First-principles data

## negatively charged NV center with a back tin atom in cubic SiC strained by (−2%, +2%, 0%)
VASP (PBE) results
D: 1479 MHz
transverse anisotropy parameter E: 106 MHz